Within HSE06 hybrid DFT, Ge$_2$Bi$_2$Te$_5$ (Cm) (-0.8% biaxial strain in the (100) plane) is found to have a calculated energy gap of 0.40 eV.